Simulation summary

At the r2SCAN level, Sr2PdPt3Ga4 [#115] shows a reflectance at 450 nm of 54 %, a reflectance at 550 nm of 63 %, a reflectance at 633 nm of 65 % and a reflectance at 650 nm of 64 %. According to r2SCAN, HfPdCu2 [#59] has a reflectance at 450 nm of 48 %, a reflectance at 550 nm of 48 %, a reflectance at 633 nm of 48 % and a reflectance at 650 nm of 48 %. At the r2SCAN level, Sc2PtIn8 [P4/mmm] shows a reflectance at 450 nm of 61 %, a reflectance at 550 nm of 63 %, a reflectance at 633 nm of 65 % and a reflectance at 650 nm of 65 %. According to r2SCAN, Ag4Al [#198] has a reflectance at 450 nm of 72 %, a reflectance at 550 nm of 71 %, a reflectance at 633 nm of 70 % and a reflectance at 650 nm of 71 %. At the r2SCAN level, Ta2Nb2C3 [#12] shows a reflectance at 450 nm of 52 %, a reflectance at 550 nm of 50 %, a reflectance at 633 nm of 54 % and a reflectance at 650 nm of 55 %. According to r2SCAN, RhCuSn4 [I4/mcm] has a reflectance at 450 nm of 62 %, a reflectance at 550 nm of 62 %, a reflectance at 633 nm of 63 % and a reflectance at 650 nm of 64 %. At the r2SCAN+rVV10 level, CrTeS [#156] shows a reflectance at 450 nm of 38 %, a reflectance at 550 nm of 40 %, a reflectance at 633 nm of 41 % and a reflectance at 650 nm of 40 %. According to r2SCAN, Ag5Se [#189] has a reflectance at 450 nm of 47 %, a reflectance at 550 nm of 49 %, a reflectance at 633 nm of 48 % and a reflectance at 650 nm of 48 %. According to r2SCAN, Ca2Mg3Ga [R-3m] has a reflectance at 450 nm of 59 %, a reflectance at 550 nm of 75 %, a reflectance at 633 nm of 75 % and a reflectance at 650 nm of 74 %. At the r2SCAN level, Nb6CrGa [Pm-3] shows a reflectance at 450 nm of 61 %, a reflectance at 550 nm of 62 %, a reflectance at 633 nm of 66 % and a reflectance at 650 nm of 67 %. At the r2SCAN+rVV10 level, Ca2InBi4 [#139] shows a reflectance at 450 nm of 64 %, a reflectance at 550 nm of 67 %, a reflectance at 633 nm of 71 % and a reflectance at 650 nm of 73 %. According to r2SCAN, Ti3GaC [#127] has a reflectance at 450 nm of 54 %, a reflectance at 550 nm of 51 %, a reflectance at 633 nm of 49 % and a reflectance at 650 nm of 49 %.